First-principles data

1. covellite CuS, P-for-S substitution (4-fold site), with 5.56% phosphorus: mBEEF DOS near EF (about ±0.4 eV) 0.332 states/eV per atom
2. La3SnO2 (I4/mmm), neutral La interstitial, 30-atom cell: r2SCAN+SOC DOS near EF (about ±0.4 eV) 0.434 states/eV per atom
3. (101̄1) SrO surface (P6₃/mmc), t_film = 11.9 Å: DFT-PBEsol γ_surf 0.99 J/m^2
4. (001) orthorhombic YCrO₃ surface, t_film = 7.8 Å: DFT-r2SCAN (remark: not the ground state) calculated band-gap energy 1.27 eV